Computed values

one-shot HSE06 on r2SCAN+rVV10 orbitals and geometries predicts that a free-standing (011) film of 8 cation layers cut from polar orthorhombic (Pca21) HfO2 (polar axis c, with 1 H2O taken up on each face and 1 × (H⁺ taken off on the positive face and H⁺ added on the negative face) per 37 Å² cell) (remark: not checked against measurements; rough, as the bare film leaves this phase) has an energy change from the bare film (per cell, taking up H2O, negative if favorable) of -2.358 eV.
LDA on r2SCAN+rVV10 geometries predicts that a free-standing (011) film of 8 cation layers cut from polar orthorhombic (Pca21) ZrO2 (polar axis c, with 1 × (O²⁻ added on the positive face and O²⁻ taken off on the negative face) per 38 Å² cell) (remark: not checked against measurements; includes the effect of the field from its faces' net charge; it may have no barrier to the lower form; rough, as the bare film leaves this phase; only metastable) has an energy change from the bare film (per pair of charges put on the faces, negative if favorable) of 1.913 eV.
HSE06 on r2SCAN+rVV10 geometries gives a free-standing (001) film of 6 cation layers cut from polar orthorhombic (Pca21) Hf0.5Zr0.5O2 (polar axis c, Hf and Zr in alternate planes, with 1 × (3 O replaced by 2 N) on each face per 26 Å² cell, faces named by its polarization as cut) (remark: not checked against measurements; the film left that phase as it relaxed, and what it became depends on the search; rough, as the bare film leaves this phase) an energy change from the bare film (per 3 O replaced by 2 N, taking up NH3 and giving off H2O, negative if favorable) of 5.167 eV.